LuTa₃O₉ (space group P2₁/m, #11), -1.5% biaxial strain parallel to (100); r2SCAN; longest distance from Lu to its first shell of neighbours: 2.488 Å; strain normal to the (100) plane: 1.048 %
LuAlO₃ (space group R3c, #161); PBEsol (remark: doubtful); longest distance from Lu to its first shell of neighbours: 2.396 Å
LuSbPNF₂ (space group Pm, #6), +0.8% biaxial strain parallel to (010); PBE; longest distance from Lu to its first shell of neighbours: 2.242 Å; strain normal to the (010) plane: -0.345 %
LaLuAl₂O₆ (space group Pmma, #51); PBE; longest distance from Lu to its first shell of neighbours: 2.337 Å
LuGaPAs (space group Pmm2, #25), +1.6% biaxial strain parallel to (010); PBEsol; longest distance from Lu to its first shell of neighbours: 2.716 Å; strain normal to the (010) plane: -1.315 %
LuYO3 (space group P3m1); PBEsol (remark: doubtful); longest distance from Lu to its first shell of neighbours: 2.196 Å
LuYNi2In (space group Amm2), +2% biaxial strain in the (100) plane; PBEsol; longest distance from Lu to its first shell of neighbours: 2.843 Å; strain normal to the (100) plane: -1.984 %